Simulation summary

Q: What does r²SCAN give for F at the O position in anatase (O2Ti) (charge state +1) (remark: such values missed their lab check, which had only other elements)?
A: The Ti 2p binding-energy shift from the defect-free crystal in the initial-state approximation (average of 2 atoms 2.1 Å from the defect center) is 0.04 eV, the initial-state ΔBE(Ti 2p) vs. defect-free crystal (single atom at r = 2.2 Å from defect center) is 0.16 eV and the Ti 2p binding-energy shift from the defect-free crystal in the initial-state approximation (average of 2 atoms 4.3 Å from the defect center) is 0.18 eV.

Task: estimate the ωB97M-V//PBE0-D3(BJ) result for the gas-phase reaction MgCl(NEtMe) → MgCl + NEtMe (remark: not checked against measurements).
Answer: bond dissociation enthalpy at 298 K 291.1 kJ mol⁻¹, Gibbs free energy of reaction at 298 K and 1 bar 242 kJ mol⁻¹, Gibbs free energy of reaction at 500 K and 1 bar 209 kJ mol⁻¹ and Gibbs free energy of reaction at 700 K and 1 bar 175 kJ mol⁻¹

Task: estimate the DFT-LDA result for tetragonal HfO2 in P42/nmc with Gd at 6.25% and Ce at 3.12% of the cation sites and O vacancies at 1.56% of the O sites for charge neutrality (fully relaxed Hf29Gd2CeO63 supercell, one special quasi-random structure) (remark: the same calculation in r2SCAN+rVV10 missed its lab check).
Answer: energy above the polar orthorhombic phase (Pca2_1) 18.7 meV per formula unit

Q: What does HSE give for vanadium at an interstitial site in HfO2 [Pca2_1] (in the lowest-lying minimum on its diffusion path) (remark: depends on the cell's size; not checked against measurements)?
A: The trace of the relaxation volume tensor for q = +2, EF at the VBM is 19.0 Å³ and the relaxation volume (charge state +2, electron reservoir at the CBM) is 21.8 Å³.

Task: estimate the HSE result for one added water molecule (whole or as two hydroxyls) in amorphous In-Ga oxide (In:Ga = 2:1) (at a site beside a void where it rests at charge 0 as two hydroxyls, with O bonded to Ga at 2.00 Å, In at 2.18 Å, In at 2.24 Å, and O bonded to In at 2.27 Å, In at 2.27 Å, In at 2.39 Å) (remark: a learned potential made the glass; not checked against measurements, and a related check on crystals missed; one site in one model).
Answer: energy of two hydroxyls relative to the intact molecule -1.07 eV

Q: What does r²SCAN give for a free-standing [100] nanowire (d = 1 nm) of Al2Cu [I4/mcm] (wire stoichiometry Al22Cu11, 33 atoms in the 1D unit cell, temperature 300 K, axial current flow) (remark: not checked against measurements; partly reconstructed from the ideal cut)?
A: The ballistic conductance is 4.14 G₀, the ballistic conductance per unit cross-sectional area is 0.406 ×10¹⁵ S/m², the conductance per unit cross section relative to bulk in the ballistic limit is 0.437 and the CRTA conductivity divided by the bulk value at identical τ is 0.228.

Task: estimate the r²SCAN result for V_O with added H near the a-HfO2/a-In2O3 interface (0.0 Å into the a-HfO2 from interface 1) (remark: one site in one model; a lower structure may be missing; the passivant doesn't stay bonded at the defect; includes a wider rearrangement of the stack; its depth differs with its charge; not checked against measurements).
Answer: Eb(H) referenced to H interstitial 5.4 Å inside a-HfO2, bound > 0, EF = EV of a-In2O3 0.46 eV and Eb(H) referenced to H interstitial 5.4 Å inside a-HfO2, bound > 0, EF = EC of a-In2O3 0.46 eV

Q: What does LAK with a full core hole on r²SCAN geometries give for an O atom (neighbours In at 2.05 Å (which has 5 O), In at 2.15 Å (5 O), In at 2.31 Å (6 O), In at 2.54 Å (6 O); 2.59 Å from the defect) at an O vacancy (charge +2; the missing O was bonded to 3 In and 1 Zn; nearest metals In at 2.4 Å, In at 2.5 Å, Zn at 2.7 Å, In at 2.9 Å and Zn at 3.1 Å) in In-Ga-Zn oxide (amorphous, 5:1:6 metal atomic ratio) (1 eV line broadening, absolute energy scale set by the measured peak of ZnO) (remark: such values missed their lab check; a learned potential made the glass)?
A: The rising-edge energy at 0.25 Mb in the O K-edge absorption spectrum is 530.26 eV, the O K-edge XAS centroid (528–548 eV) is 537.71 eV, the O K-edge NEXAFS peak position (1st of 4) is 530.7 eV, the O K-edge absorption peak energy (2nd of 4 peaks) is 533.2 eV, the O K-edge XANES peak position (peak 3 of 4) is 537.7 eV and the X-ray absorption peak energy Ep (O K edge, 4th of 4 peaks) is 539.5 eV.

Q: What does r²SCAN give for a Zn atom (with a share of the trapped electrons; neighbours O at 1.98, 2.02 and 2.09 Å; nearest metal In at 2.64 Å; 2.36 Å from the defect) at interstitial H (charge -1; as a hydroxyl; nearest metals Zn at 2.4 Å, Zn at 2.5 Å, In at 2.5 Å, In at 2.9 Å and In at 3.3 Å) in In-Ga-Zn oxide (amorphous, 5:1:3 metal atomic ratio) (remark: not checked against measurements; a learned potential made the glass; it may ionize in a larger cell; metals trap two of the electrons, and in HSE06 such forms are almost never as stable as charge +1; includes a lasting rearrangement of the glass; without the cell's charged background, about 0.2 eV higher per unit of positive charge; with the core hole its sign may differ)?
A: The initial-state ΔBE(Zn 1s) vs. the Zn mean in the defect-free film is 0.75 eV and the initial-state Zn 1s core-level shift (CLS) from the same atom's binding energy in the pristine structure is 1.06 eV.

Q: What does transition-state theory on r²SCAN+rVV10 give for HfCl4 adsorbed on β-Si3N4(0001) surface terminated with 6.0 Si-H and 6.0 NH groups per nm² (A = 1.50 nm² per cell) (remark: not checked against measurements)?
A: The molecular desorption activation energy from the local Arrhenius slope at 250 °C is 0.56 eV, the log10 of the attempt frequency for molecular desorption in s⁻¹ at 250 °C is 16.3, the decadic logarithm of the molecular desorption rate constant in s⁻¹ at 150 °C is 9.6, the decadic logarithm of the molecular desorption rate constant in s⁻¹ at 250 °C is 10.9, the decadic logarithm of the molecular desorption rate constant in s⁻¹ at 350 °C is 11.8 and the decadic logarithm of the molecular desorption rate constant in s⁻¹ at 450 °C is 12.4.

Q: What does r²SCAN give for an O atom (bonded to 1 In, 1 Ga and 1 Zn; 2.80 Å from the defect) at interstitial H (charge +1; as a hydroxyl; nearest metals Zn at 2.5 Å, Zn at 2.5 Å, Zn at 2.5 Å, In at 2.6 Å and In at 2.7 Å) in In-Ga-Zn oxide (amorphous, 2:1:2 metal atomic ratio) (remark: not checked against measurements; a learned potential made the glass; the structure isn't a minimum in HSE06; without the cell's charged background, about 0.2 eV higher per unit of positive charge; with the core hole its sign may differ)?
A: The initial-state ΔBE(O 1s) vs. the O mean in the defect-free film is -0.26 eV and the initial-state O 1s core-level shift (CLS) from the same atom's binding energy in the pristine structure is -0.15 eV.

Q: What does r²SCAN give for a vacancy on the Co sublattice in CoSi2 [Fm-3m] (remark: this method missed its lab check on diffusion in compounds)?
A: The migration energy barrier is 2.61 eV and the activation enthalpy of diffusion, ΔHf + ΔHm, at stoichiometry and 300 °C is 3.43 eV.

Q: What does ωB97M-V/C-PCM//B3LYP-D4 give for H3PO4-promoted hydrolytic cleavage of the Si–O bond of Si(NH2)2(OH)-OSiH3 (a cluster representing silicon oxynitride) in water (3 additional explicit H₂O, etchant at 1 mol L⁻¹, associative reaction path) (remark: this method missed its lab check)?
A: The relative Gibbs energy of intermediate 4 (adduct, 25 °C, separated reactants taken as zero) is -36.1 kJ mol⁻¹, the free energy of TS5 (Si-O bond breaking) at 25 °C with respect to the separated reactants is -15.2 kJ mol⁻¹, the free energy of intermediate 5 (adduct) at 25 °C with respect to the separated reactants is -41.1 kJ mol⁻¹, the Gibbs energy of the sixth transition state relative to the separated reactants (Si-O forms, 25 °C) is -0.2 kJ/mol, the free-energy change for forming the sixth intermediate (adduct) from the separated reactants at 25 °C is -33.6 kJ mol⁻¹ and the relative Gibbs energy of adduct IM7 at 25 °C (separated reactants = 0) is -22.2 kJ mol⁻¹.

Task: estimate the B2GP-PLYP-D3(BJ)//ωB97X-D3(BJ) result for the gas-phase dissociative ionization e⁻ + Ru(MeCp)(dmpd) → Ru(dmpd)⁺ + MeCp + 2 e⁻ (dmpd: 2,4-dimethylpentadienyl) (remark: not checked against measurements).
Answer: 0 K thermochemical threshold energy 11.20 eV

Task: estimate the r²SCAN result for C on N's site at the inversion domain boundary of the type IDB* on (10-10) in AlN [P63mc] (charge -1) (remark: not checked against measurements).
Answer: segregation energy at the site closest to the fault plane (negative = bound) 0.068 eV and segregation energy at the lowest-energy site near the fault (negative = bound) -0.036 eV

Q: What does HSE06 on r²SCAN+rVV10 geometries give for Zr-doped SrTiO3 perovskite (1 Zr replacing Ti per 4 f.u.) (P1 film in (111) orientation, strained +2% along both in-plane directions) (remark: not checked against measurements; for one orientation of the dopants)?
A: The computed band-gap energy is 4.03 eV.